{"compound": "hydroxylated m-ZrO₂(-111) (2.3 terminal OH, 2.3 bridging OH and 2.3 H₂O per nm²)", "system": "reaction O-H* + Ta(NMe2)5 → O-Ta(NMe2)4* + HNMe2 (first ligand exchange), 1.33 nm² cell", "method": "ωB97M-V//r2SCAN+rVV10", "remark": "r2SCAN+rVV10 missed its lab check on barriers; the path ends above the lowest product, and the step's own rise may be far lower", "ΔE‡_overall, largest rise from any state to a subsequent one, desorption step included [eV]": 0.82}
{"compound": "α-cristobalite SiO2(101) with 4.9 single silanols per nm²", "system": "reaction O-H* + TiCp(NMe2)3 → O-Ti(C5H5)(NMe2)2* + HNMe2 (first ligand exchange), 1.63 nm² cell", "method": "rev-vdW-DF2//r2SCAN+rVV10", "remark": "r2SCAN+rVV10 missed its lab check on barriers; a barrierless path may exist; a higher saddle may lie on the way; includes a rearrangement after desorption; the saddle covers only a later part of the step", "effective activation barrier E_eff (maximum height of any state above any preceding state, desorption included) [eV]": 0.26}
{"compound": "Si(111) capped by a monolayer of H, one on each topmost Si", "system": "etch step (*Si)SiF3 + F(g) → *Si• + SiF4(g) (F• breaking the last Si-Si back bond), 1.15 nm² cell", "method": "HSE06-D3(BJ)//r2SCAN+rVV10 with a ωB97M-V cluster correction", "remark": "r2SCAN+rVV10 missed its lab check on barriers; its electronic state is in doubt; no saddle was found; semilocal DFT tends to lower or remove radicals' barriers", "max_(i<j) (Ej − Ei) along the reaction path, including desorption [eV]": 0.24}
{"compound": "Re(0001) with a terrace O coverage of 1.0 nm⁻²", "system": "etch step *Re + *O → ReO(g) (the Re is an adatom, and takes O from the terrace), 1.05 nm² cell", "method": "rev-vdW-DF2//r2SCAN+rVV10", "remark": "not checked against measurements; the open-shell product is less sure", "max_(i<j) (Ej − Ei) along the reaction path, including desorption [eV]": 7.23}
{"compound": "inward diffusion of F at the Pd(111) surface", "system": "the most weakly bound atom of an adsorbed layer of 5.0 F atoms/nm² (3 per cell), with the others left on the surface, from its most stable site on the surface to that 2.15 to 4.3 Å deep", "method": "r2SCAN+rVV10 on rescaled rev-vdW-DF2 geometries", "remark": "not checked against measurements; the saddle leads to a state with a displaced host atom", "Ea (overall, without ZPE) [eV]": 3.30}
{"compound": "O migration (inward) at RuAl(100) (Al termination)", "system": "the most weakly bound atom of an adsorbed layer of 5.6 O atoms/nm² (4 per cell), with the others left on the surface, from its most stable site on the surface to that up to 2.15 Å deep", "method": "rev-vdW-DF2", "remark": "not checked against measurements; the saddle leads to a state with another adatom moved", "Ea (overall, without ZPE) [eV]": 3.05}
{"compound": "inward diffusion of F at the Ni-terminated δ-Ni2Si(100) surface", "system": "axes b < a < c, 1.9 F atoms/nm², from its most stable site on the surface to that up to 2.15 Å deep", "method": "RPBE on rescaled rev-vdW-DF2 geometries", "remark": "not checked against measurements; the saddle leads to a state with a displaced host atom", "Ea (overall, without ZPE) [eV]": 3.84}
{"compound": "beta-Si₃N₄ (0001) surface, 6.0 NH₂/nm² + 6.0 NH/nm²", "system": "reaction N-H* + V(NMe2)4 → N-V(NMe2)3* + HNMe2 (first ligand exchange), 1.50 nm² cell", "method": "ωB97M-V//r2SCAN+rVV10", "remark": "r2SCAN+rVV10 missed its lab check on barriers; includes a rearrangement after desorption", "ΔE‡_overall, largest rise from any state to a subsequent one, desorption step included [eV]": 1.53}
{"compound": "amorphous HfO₂ with a surface OH density of 6.7 nm⁻²", "system": "reaction O-H* + HfCp(NMe2)3 → O-Hf(C5H5)(NMe2)2* + HNMe2 (first ligand exchange), 1.19 nm² cell", "method": "rev-vdW-DF2//r2SCAN+rVV10", "remark": "r2SCAN+rVV10 missed its lab check on barriers; no saddle was found; one patch of a glass that a learned potential made; the barrier from the intact adsorbed state is unknown", "effective activation barrier E_eff (maximum height of any state above any preceding state, desorption included) [eV]": 0.53}
{"compound": "migration of atomic oxygen out toward the stepped (211) face of rhodium", "system": "the most weakly bound atom of an adsorbed layer of 9.9 O atoms/nm² (7 per cell), with the others left on the surface, from its most stable site up to 2.15 Å deep to that on the surface", "method": "RPBE on rescaled rev-vdW-DF2 geometries", "remark": "not checked against measurements; metastable, as a structure with another adatom moved lies lower; the saddle leads to a state with another adatom moved", "Ea (overall, without ZPE) [eV]": 0.01}
{"compound": "β-ZrF₄(100) with one additional formula unit of ZrF₄", "system": "ligand transfer F* + AlCl(CH3)2 → Cl* + AlF(CH3)2, which hands Cl to the added Zr atom (originally bonded to 6 F; already with 1 Cl in place of as many F), 1.54 nm² cell", "method": "r2SCAN+rVV10", "remark": "this method missed its lab check on barriers; a lower path may exist; a more strongly bound state lies off this path", "max_(i<j) (Ej − Ei) along the reaction path, including desorption [eV]": 1.90}
{"compound": "inward O diffusion at Pt(111)", "system": "the most weakly bound atom of an adsorbed layer of 4.2 O atoms/nm² (2 per cell), with the others left on the surface, from its most stable site on the surface to that up to 2.15 Å deep", "method": "r2SCAN+rVV10 on rescaled rev-vdW-DF2 geometries", "remark": "not checked against measurements", "Ea (overall, without ZPE) [eV]": 1.54}
{"compound": "near-surface diffusion of Cl deeper into Al/Ni-terminated NiAl(110)", "system": "1.4 Cl atoms/nm², from its most stable site on the surface to that 2.15 to 4.3 Å deep", "method": "rev-vdW-DF2", "remark": "not checked against measurements; the saddle leads to a state with a displaced host atom", "Ea (overall, without ZPE) [eV]": 6.66, "zero-point energy correction to the barrier [eV]": 0.01}
{"compound": "hydroxylated wurtzite ZnO(10-10) with 3.0 singly coordinated (terminal) OH, 3.0 bridging OH and 3.0 H₂O per nm²", "system": "reaction O-H* + SiCl4 → O-SiCl3* + HCl (first ligand exchange), 1.34 nm² cell", "method": "HSE06-D3(BJ)//r2SCAN+rVV10", "remark": "r2SCAN+rVV10 missed its lab check on barriers; a barrierless path may exist; a higher saddle may lie on the way; a lower path may exist; a surface atom is also pulled from its site; the path ends above the lowest product, and the step's own rise may be far lower; the saddle covers only part of the step", "ΔE‡_overall, largest rise from any state to a subsequent one, desorption step included [eV]": 1.94}